Ru(PhEt)(chd) adsorbed on Ru(0001) precovered with 5.0 H per nm², 1.59 nm² cell, PhEt: ethylbenzene, chd: 1,3-cyclohexadiene by rev-vdW-DF2 (remark: the search may have missed a lower arrangement of the layer) -> net Bader charge of the adsorbate -0.05 e, ΔΦ$_{ads}$ -1.30 eV, ω$_{max}$ of the adsorbate (harmonic) 3082 cm⁻¹